Calculated properties

| Compound | Case | Method | Remark | Harmonic vibrational frequency [cm⁻¹] |
|---|---|---|---|---|
| (101)-oriented alpha-cristobalite SiO₂ with 4.9 Q3 Si-OH surface sites per nm² | band of the O-H stretch of OH bonded to Hf and Si (one mode per cell) at the reacting site after the step Hf-O-H* + SiH(NMe2)3 → Hf-O-SiH(NMe2)2* + HNMe2 (earlier: HfCl4 binds at O-H and loses Cl as HCl, then H2O replaces the grafted group's Cl with OH, releasing HCl (three times)), 1.6 nm² per periodic cell | rev-vdW-DF2 | such values missed their lab check in r2SCAN+rVV10; the product may have lower forms | 3571 |